DFT results

Q: What does r2SCAN give for Al<sub>7</sub>CsGe<sub>2</sub>Si<sub>9</sub>Th<sub>6</sub> (P-6m2)?
A: The ⟨γ⟩_Wulff is 0.64 J m-2, the percentage of total facet area from the dominant form in the equilibrium morphology is 52 %, the flatness of the equilibrium crystal habit is 2.27, the elongation of the equilibrium morphology is 1, the sphericity of the Wulff shape is 0.81 and the 5 nm particle formation energy is -0.351 eV/atom.